First-principles data

r²SCAN run on zinc-blende GaAs [F-43m], carbon dopant on an arsenic site next to gallium on the arsenic site, charge -1, Cs symmetry (remark: the structure may be metastable in r2SCAN; may depend on the cell's size and k-points) finished: mean distance from C to 4 Ga neighbours (for the defect's C) = 2.042 Å, net spin moment = 0 μB